LaScIr₂Al in I4̄m2, no. 119 / r2SCAN meta-GGA / volume 20 Å³/atom